DFT results

Within r2SCAN, a neutral missing Mg atom in rhombohedral Ag3 Mg4 Sn1 (R-3m) is found to have a net magnetic moment of the vacancy supercell relative to the pristine supercell of 0.00 μB.
Within r2SCAN, hexagonal Ni1 P1 W1(20-21) (P-62m) (spin-unpolarized) is found to have a surface energy per unit area of 1.99 J/m^2.